compound, symmetry, system, method, remark, highest Γ-point phonon frequency [cm-1]
Cu2SO3, P21/c, -, SevenNet-0 (machine-learned potential), without LO-TO splitting, 820
hexagonal Al1 Co1 Mg2, "P63/mmc, hexagonal", -, GGA-PBEsol, without LO-TO splitting, 353
Mg4CdHgTe6, P1, -, MACE-MPA-0 (machine-learned potential), without LO-TO splitting, 238
Sn2SO5, P-421c, -, GGA-PBEsol, without LO-TO splitting, 1128
tetragonal C1 Co1 La2 Mg1, "P4/mmm, tetragonal", -, GGA-PBEsol, without LO-TO splitting, 710
hexagonal As1 Li6 Sb1, "P-6m2, hexagonal", -, LDA, without LO-TO splitting, 476
tetragonal Mg3 N2 O1 Zn1, "P4/mmm, tetragonal", -, CHGNet 0.3.0 (machine-learned potential), without LO-TO splitting, 532
orthorhombic Al1 Ga4 In1 N6, "Cmmm, orthorhombic", +0.8% uniaxial strain along [001], HSE, without LO-TO splitting, 706
orthorhombic Ni3 Y2, "Cmce, orthorhombic", -, SevenNet-0 (machine-learned potential), without LO-TO splitting, 243
tetragonal Al1 Mg2 Pd1, "P4/mmm, tetragonal", -, GGA-PBEsol, without LO-TO splitting, 343
Ag4SnBi, F-43m, -, LDA, without LO-TO splitting, 233
monoclinic Cd5 S7 Te1 Zn3, "Cm, monoclinic", -, PET-OMat-S (machine-learned potential), without LO-TO splitting, 293
cubic Al2 Co1, "Fm-3m, cubic", -, LDA, without LO-TO splitting, 339
rhombohedral S1 Sn4 Te3, "R3m, rhombohedral", -, r²SCAN, without LO-TO splitting, 207
tetragonal As1 Bi1 Na2 Zn2, "P-4m2, tetragonal", -, optB88-vdW, without LO-TO splitting, 231
orthorhombic As1 S4 Sc5, "Immm, orthorhombic", -, GGA-PBEsol, without LO-TO splitting, 325